## YBr + Br⁺ + 2e⁻ channel in the electron ionization of gas-phase YBr2
r2SCAN-D4//ωB97X-D3(BJ) results
remark: not checked against measurements
thermochemical onset at 0 K: 16.60 eV

## the gas-phase dissociative electron attachment e⁻ + CF3I → CF3 + I⁻
ωB97M-V//ωB97X-D3(BJ) results
remark: not checked against measurements
thermochemical onset at 0 K: -0.66 eV

## the gas-phase dissociative ionization e⁻ + SnCl2(OH2) → SnCl2 + H2O⁺ + 2 e⁻
ωB97M-V//ωB97X-D3(BJ) results
remark: not checked against measurements
thermochemical onset at 0 K: 13.14 eV

## gas-phase negative ion formation via e⁻ + AsClBr → AsCl + Br⁻
r2SCAN-D4//ωB97X-D3(BJ) results
remark: not checked against measurements
thermochemical onset at 0 K: -0.59 eV

## gas-phase dissociative ionization e⁻ + BH(NHMe)2 → B(NHMe)2 + H⁺ + 2 e⁻
CCSD(T)//ωB97X-D3(BJ) results
remark: not checked against measurements
thermochemical onset at 0 K: 18.19 eV

## dissociative electron ionisation of isolated IrH(PF3) (products: IrH, PF3⁺, 2 e⁻)
PBE0-D3(BJ)//ωB97X-D3(BJ) results
remark: not checked against measurements; includes a large, rough spin-orbit shift
thermochemical onset at 0 K: 13.48 eV

## gas-phase dissociative ionization e⁻ + ZnEt(OtBu) → ZnEt⁺ + OtBu + 2 e⁻
PBE0-D3(BJ)//ωB97X-D3(BJ) results
remark: not checked against measurements
thermochemical onset at 0 K: 10.58 eV

## gas-phase dissociative electron attachment e⁻ + GeMe2(vinyl) → GeMe(vinyl) + CH3⁻
B2GP-PLYP-D3(BJ)//ωB97X-D3(BJ) results
remark: not checked against measurements
thermochemical onset at 0 K: 2.01 eV